First-principles data

| crystal | symmetry | system | method | remark | result |
|---|---|---|---|---|---|
| Nb | Im-3m, cubic | freestanding 1.15-nm-thick (111)-oriented thin film, [10-1] transport, 12 ML slab, 300 K | PBEsol + non-self-consistent spin-orbit coupling on rescaled r2SCAN geometries | not checked against measurements; functionals differ widely on its moments | ballistic conductance per width (Fermi level shifted by -0.2 eV) 12.2 G₀/nm; ballistic conductance per width (Fermi level shifted by -0.1 eV) 8.26 G₀/nm; ballistic conductance per width (Fermi level shifted by +0.1 eV) 7.72 G₀/nm; ballistic conductance per width (Fermi level shifted by +0.2 eV) 8.33 G₀/nm |
| Cu | Fm-3m, cubic | freestanding 1.45-nm-thick (111)-oriented thin film, [1-21] transport, 7 ML slab, 300 K | PBEsol on rescaled r2SCAN geometries | not checked against measurements | ballistic conductance per width (Fermi level shifted by -0.2 eV) 20.4 G₀/nm; ballistic conductance per width (Fermi level shifted by -0.1 eV) 20.8 G₀/nm; ballistic conductance per width (Fermi level shifted by +0.1 eV) 21.2 G₀/nm; ballistic conductance per width (Fermi level shifted by +0.2 eV) 21.1 G₀/nm |
| MoSi2 | I4/mmm | free-standing 1.17 nm thick (001) film, 9 atomic layers, both faces Si-terminated and cut 1.29 Å above the next Mo layer, with 9.7 F atoms/nm² adsorbed in an ordered layer on the top face, 300 K, current along [110] | PBEsol on rescaled r2SCAN geometries | not checked against measurements | ballistic conductance per width 5.64 G₀/nm; ballistic conductance per cross-sectional area 0.374 ×10¹⁵ S/m²; ratio to the bulk's ballistic conductance per area 3.07; ratio to the bulk's conductivity (at the same constant relaxation time) 2.26; ratio to the clean film's ballistic conductance (along the same crystal direction) 1.44 |
| AlNi | Pm-3m, cubic | freestanding 1.29-nm-thick (100)-oriented thin film, 9-atomic-layer slab, Al termination on both surfaces, 300 K, current ∥ [010] | PBEsol on rescaled r2SCAN geometries | not checked against measurements | ballistic conductance per width (Fermi level shifted by -0.2 eV) 17.2 G₀/nm; ballistic conductance per width (Fermi level shifted by -0.1 eV) 16.0 G₀/nm; ballistic conductance per width (Fermi level shifted by +0.1 eV) 16.9 G₀/nm; ballistic conductance per width (Fermi level shifted by +0.2 eV) 17.5 G₀/nm |